Computed values

With r2SCAN+U, we obtain for CuErO₂ (space group P2/c) an atomic volume of 14.0 Å3/atom.
With DFT-r2SCAN, we obtain for AlDyB₄ (space group P6/mmm) an atomic volume of 10.1 Å3/atom.
Calculations on AgSrSF (space group P4/nmm) with DFT-r2SCAN yield a net magnetization of 0.00 Bohr magnetons per atom.
Calculations on Al₅ZnSi (space group R3m) with DFT-r2SCAN yield a bulk elastic modulus of 91 GPa.